ordered ZnS0.25Se0.25Te0.5 (R3m, #160), Sb-on-Zn substitution (SbZn) (next to 3 S and 1 Te), 1 of 16 replaced by DFT (LDA) (remark: doubtful: the moment doesn't fit the electron count, so bands are partly filled on this k-mesh) -> net spin moment of the cell 0.787 μB, largest spin moment on one atom 0.467 μB
Ba2Zr3O8 (C2/m, #12), Lu-on-Zr substitution (LuZr) (site 1 of 2), 1 of 6 replaced by DFT-PBEsol -> net spin moment of the cell 1 μB, largest spin moment on one atom 0.118 μB
MgGaAlO4 (Cm), neutral Mg-on-Ga antisite, 28-atom cell by DFT (r2SCAN) -> net spin moment of the cell 1 μB, largest spin moment on one atom 0.273 μB
wolframite-type MnWO4, neutral O vacancy (VO) (next to 1 Mn and 2 W), 24-atom supercell by DFT (r2SCAN) -> net spin moment of the cell 20 μB, largest spin moment on one atom 4.475 μB
InGa4NAs4 (Cm, #8), neutral As antisite on the Ga site (AsGa) (site 4 of 4), 30-atom supercell by B3PW91 (remark: doubtful: the k-mesh, or the interpolation on it, may be too coarse) -> net spin moment of the cell 0.000 μB, largest spin moment on one atom 0.000 μB
Ga3AlPAs3 (Pmm2), neutral Ga-on-P antisite, 32-atom cell by DSH (remark: doubtful) -> net spin moment of the cell 0.250 μB, largest spin moment on one atom 0.045 μB
Ba2FeTaO6 (Fm-3m, #225), neutral Fe antisite on the Ta site (FeTa), 40-atom supercell by AM05 (remark: not the ground state; doubtful: the moment doesn't fit the electron count, so bands are partly filled on this k-mesh) -> net spin moment of the cell 22.33 μB, largest spin moment on one atom 3.944 μB
MgO2 (Pa-3), Y substituting for Mg, 1 in 16 by mBJ -> net spin moment of the cell 1 μB, largest spin moment on one atom 0.119 μB
D022 VPt3 (I4/mmm, #139), In-on-vanadium substitution (In_V), 1 of 9 replaced by DFT (r2SCAN) (remark: doubtful: two programs disagree under PBEsol) -> net spin moment of the cell 7.353 μB, largest spin moment on one atom 1.399 μB
In4AlSb5 (I-4), Ti substituting for Al, 1 in 4 by DFT-PBEsol (remark: doubtful: the moment doesn't fit the electron count, so bands are partly filled on this k-mesh) -> net spin moment of the cell 0.750 μB, largest spin moment on one atom 0.650 μB
wolframite-type GaTaO4 (P2/c, #13), Pt-on-Ga substitution (PtGa), 12.5% Pt doping by AK13 -> net spin moment of the cell 0.999 μB, largest spin moment on one atom 0.597 μB
LiBH4 (Ama2), Ge substituting for B, 1 in 8 by DFT (LDA) -> net spin moment of the cell 0.998 μB, largest spin moment on one atom 0.255 μB
Co2Ge3O8 (C2/m, #12), Sb-on-Ge substitution (SbGe) (site 2 of 2), 1 of 6 replaced by DFT-PBEsol -> net spin moment of the cell 11.03 μB, largest spin moment on one atom 2.365 μB
Ga6AlP5As2 (Cm, #8), neutral As vacancy (VAs) (site 1 of 2), 42-atom supercell by PBEsol+D3(BJ) -> net spin moment of the cell 0.995 μB, largest spin moment on one atom 0.143 μB
Li3MoO3F3 (R3, #146), neutral Li vacancy (VLi) (site 2 of 3), 40-atom supercell by r2SCAN+D3(BJ) -> net spin moment of the cell 1 μB, largest spin moment on one atom 0.181 μB
LiTaIrAl (F-43m, #216), neutral Ir vacancy (VIr), 32-atom supercell by DFT (LDA) (remark: doubtful) -> net spin moment of the cell 0.002 μB, largest spin moment on one atom 0.000 μB
NaAgV2O4F4 (P2/c), Zn substituting for Ag, 1 in 4 by PBEsol+U -> net spin moment of the cell 1 μB, largest spin moment on one atom 0.545 μB
3R-CuAlO2, As-on-O substitution (AsO), 1 of 14 replaced by DFT-PBEsol -> net spin moment of the cell 1 μB, largest spin moment on one atom 0.196 μB
In2PSb (P3m1), neutral In-on-P antisite (site 2 of 3), 36-atom cell by DFT-PBEsol (remark: doubtful: the moment doesn't fit the electron count, so bands are partly filled on this k-mesh) -> net spin moment of the cell 0.995 μB, largest spin moment on one atom 0.114 μB
V2O5 (Fdd2, #43), neutral O vacancy (Vac_O) (site 3 of 3), 28-atom supercell by LDA+U -> net spin moment of the cell 2 μB, largest spin moment on one atom 1.058 μB
MnCN2 (R-3m, #166), O-on-N substitution (ON), 1 of 16 replaced by DFT-PBEsol (remark: doubtful) -> net spin moment of the cell 0.093 μB, largest spin moment on one atom 4.039 μB
InGa2TeSe2 (P3m1, #156), neutral Ga vacancy (VGa) (next to 1 In and 3 Se), 48-atom supercell by optB88-vdW (remark: doubtful: the moment doesn't fit the electron count, so bands are partly filled on this k-mesh) -> net spin moment of the cell 0.799 μB, largest spin moment on one atom 0.055 μB
Sr5IrSnN2 (P4/mmm), neutral Ir-on-Sn antisite, 36-atom cell by hybrid DFT (HSE06) (remark: not the ground state) -> net spin moment of the cell 9.603 μB, largest spin moment on one atom 0.859 μB
Rb2PtH4 (P42/mnm), neutral Rb vacancy, 56-atom cell by DFT-PBEsol -> net spin moment of the cell 1 μB, largest spin moment on one atom 0.069 μB
SnSSe (P3m1), P substituting for Se (site 4 of 4), 8.33% P by BLYP+D3 (remark: doubtful) -> net spin moment of the cell 1 μB
CaTiF6 (C2/m, #12), Y-on-Ca substitution (YCa), 1 of 4 replaced by DFT (r2SCAN) -> net spin moment of the cell 1 μB, largest spin moment on one atom 0.318 μB
2H-BaNiO3, Lu-on-Ba substitution (LuBa), 1 of 6 replaced by r2SCAN+rVV10 -> net spin moment of the cell 1 μB, largest spin moment on one atom 0.819 μB
MgFePO5 (P1, #1), neutral interstitial H (H_i), 32-atom supercell by r2SCANh (remark: doubtful) -> net spin moment of the cell 0.001 μB, largest spin moment on one atom 3.987 μB
Li4Sr3Ge2N6 (C2/m, #12), C-on-N substitution (CN) (5-fold site), 1 of 18 replaced by r2SCAN+D3(BJ)-ATM -> net spin moment of the cell 1 μB, largest spin moment on one atom 0.460 μB
ordered Hf0.5Zr0.5S1.75Se0.25 (P3m1, #156), Br-on-S substitution (BrS) (site 1 of 7), 1 of 28 replaced by r2SCAN+D3(BJ) (remark: doubtful) -> net spin moment of the cell 0.335 μB, largest spin moment on one atom 0.059 μB
In7P2As3Sb2 (Cm, #8), Fe-on-In substitution (FeIn) (site 1 of 7), 1 of 21 replaced by PBEsol+SOC (remark: doubtful: the moment doesn't fit the electron count, so bands are partly filled on this k-mesh) -> net spin moment of the cell 3.307 μB, largest spin moment on one atom 2.807 μB, largest orbital moment on one atom, in size 0.129 μB
AlB4N5 (I-4, #82), Hg-on-Al substitution (HgAl), 1 of 4 replaced by DFT (r2SCAN) -> net spin moment of the cell 1 μB, largest spin moment on one atom 0.152 μB